DFT results

compound; space group; case; theory; conduction band minimum below the vacuum level [eV]
orthorhombic Sc2YN3; No. 63; (001) facet, 9.3 Å film; DFT-PBE; 3.01